First-principles data

## NaBiOTe (#129)
HSE06 hybrid DFT results
computed smallest direct gap: 1.235 eV
hole mass (harmonic mean over directions): 0.492 m_e

## chalcopyrite copper indium diselenide
HSE06 hybrid DFT results
computed smallest direct gap: 0.836 eV
measured: band gap = 1.0 eV